Pb₅SnS₅Te (#156), (112̄0)-plane biaxial strain: -1% by optB88-vdW → D(E) averaged from about 0.4 eV below to about 0.4 eV above EF 0.058 states/eV per atom
InTe (#225) by OFR2 → D(E) averaged from about 0.4 eV below to about 0.4 eV above EF 0.407 states/eV per atom
CoGe₂ (#64), +1.5% (001) biaxial strain, out-of-plane dimension fixed by OFR2 → D(E) averaged from about 0.4 eV below to about 0.4 eV above EF 0.469 states/eV per atom
TiMo2Al9 (Fmmm) by GGA-PBEsol → D(E) averaged from about 0.4 eV below to about 0.4 eV above EF 0.387 states/eV per atom
La₂RhPtGa₆ (#38) by HISS → D(E) averaged from about 0.4 eV below to about 0.4 eV above EF 0.406 states/eV per atom, mixing enthalpy with respect to I4mm LaPtGa₃ and I4mm LaRhGa₃ 2.073 meV atom⁻¹
MnMo₂Al₃ (#65) by MS1 (remark: not the ground state) → D(E) averaged from about 0.4 eV below to about 0.4 eV above EF 0.631 states/eV per atom, highest spin magnetic moment among all atomic sites 2.552 Bohr magnetons
Pb₄GeCSn₂ (#160) by r2SCAN+rVV10 → D(E) averaged from about 0.4 eV below to about 0.4 eV above EF 0.315 states/eV per atom
BaAu₂GaGe (#22) by HSE → D(E) averaged from about 0.4 eV below to about 0.4 eV above EF 0.395 states/eV per atom
In3AlP2 (Ibam), on the lattice of Na3AlP2 by r2SCAN+SOC → D(E) averaged from about 0.4 eV below to about 0.4 eV above EF 0.347 states/eV per atom
Sn₃ZrS₇Te (#156) by BEEF-vdW (remark: doubtful: it relaxed to a cell whose proportions differ from the given one's by over 8%) → D(E) averaged from about 0.4 eV below to about 0.4 eV above EF 0.177 states/eV per atom
Y₂SbTe (#12) by HSE → D(E) averaged from about 0.4 eV below to about 0.4 eV above EF 0.357 states/eV per atom
Ba₃Sc₂ZrO₉ (#164) by MS-PBEl → D(E) averaged from about 0.4 eV below to about 0.4 eV above EF 0.792 states/eV per atom
Sr₂PtCuP₂ (#38) by GGA-PBEsol (remark: doubtful) → D(E) averaged from about 0.4 eV below to about 0.4 eV above EF 0.282 states/eV per atom
Sc₃In₃Sn₂GeAl₃ (#2) by rev-vdW-DF2 → D(E) averaged from about 0.4 eV below to about 0.4 eV above EF 0.440 states/eV per atom
Co₂Pd₃Pt₃ (#69) by r2SCAN+rVV10 → D(E) averaged from about 0.4 eV below to about 0.4 eV above EF 0.968 states/eV per atom, spin polarization near the Fermi level -40.17 %, highest spin magnetic moment among all atomic sites 2.291 Bohr magnetons
Ta₂VC₃ (#129) by HSE → D(E) averaged from about 0.4 eV below to about 0.4 eV above EF 0.305 states/eV per atom, Voigt–Reuss–Hill shear modulus 235.8 GPa, Young's modulus (Voigt–Reuss–Hill average) 572.9 GPa, C11 669.3 GPa, C12 240.8 GPa, C13 129.2 GPa
Nb₃W₃Mo₃MnFe₂ (#44) by HSE → D(E) averaged from about 0.4 eV below to about 0.4 eV above EF 0.583 states/eV per atom, spin polarization near the Fermi level 11.79 %, highest spin magnetic moment among all atomic sites 3.612 Bohr magnetons
Ag₃SbO₄ (#218), -2% uniaxial deformation along [110] by BEEF-vdW → D(E) averaged from about 0.4 eV below to about 0.4 eV above EF 0.411 states/eV per atom, strain energy 0.621 meV atom⁻¹, uniaxial stress (+ tensile, − compressive) -0.569 GPa
BaPdSe (#63) by GAM → D(E) averaged from about 0.4 eV below to about 0.4 eV above EF 0.067 states/eV per atom
IrCoGe4 (P4/mmm) by HSE12s → D(E) averaged from about 0.4 eV below to about 0.4 eV above EF 0.264 states/eV per atom
Sc3HfZr2Ni6 (C2/m), +1% biaxial strain in the (001) plane by HSE → D(E) averaged from about 0.4 eV below to about 0.4 eV above EF 0.543 states/eV per atom, strain energy 1.500 meV atom⁻¹, mean in-plane stress (negative in compression) 1.436 GPa
ordered Ta₃ZnAl₀.₅In₁.₅ (#107) by WC → D(E) averaged from about 0.4 eV below to about 0.4 eV above EF 0.436 states/eV per atom
Hf₃Ni₆Zn₂Ga (#71) by r2SCAN+rVV10 → D(E) averaged from about 0.4 eV below to about 0.4 eV above EF 0.633 states/eV per atom
AlB2-type YB₂ by LAK → D(E) averaged from about 0.4 eV below to about 0.4 eV above EF 0.273 states/eV per atom